Computed values

DFT (PBEsol) predicts that the (110) surface of niobium (Nb) (18.7 Å thin film) (remark: doubtful: it includes the strain energy of another functional's geometry) has a surface energy σ of 2.27 J m-2. When Nb (Im-3m) is measured, the mean surface energy is 2.1 J/m² (high temperature, printed temperature unit doubtful).

LAK predicts that the (001) surface of rock-salt SrO (Fm-3m) (10.4 Å film) (remark: doubtful: it includes the strain energy of another functional's geometry) has a surface energy σ of 0.64 J m-2.

MACE-MPA-0 (machine-learned potential) gives In2GaAsSb2(010) (Imm2) (6.7 Å thin film) a surface energy σ of 0.39 J m-2.

r2SCAN meta-GGA predicts that anti-NiAs-type rhodium monoboride(10-10) (5.8 Å thin film) (remark: doubtful: it includes the strain energy of another functional's geometry) has a surface energy σ of 2.46 J m-2.

DFT (PBEsol) gives the (11-20) surface of lanthanum yttrium oxide (LaYO3) (P-3m1) (3.8 Å thin film) a surface energy σ of 1.03 J m-2.

DFT (PBE) predicts that the (10-10) surface of wurtzite AlN (P63mc) (8.1 Å film) (remark: doubtful: it includes the strain energy of another functional's geometry) has a surface energy σ of 2.18 J m-2.

DFT (PBEsol) predicts that the (100) surface of erbium tantalate (ErTaO4) (I-4m2) (8.0 Å thin film) has a surface energy σ of 0.51 J m-2.

DFT (PBEsol) predicts that HfGeTe4(110) (Cmc21) (3.8 Å thin film) has a surface energy σ of 0.46 J m-2.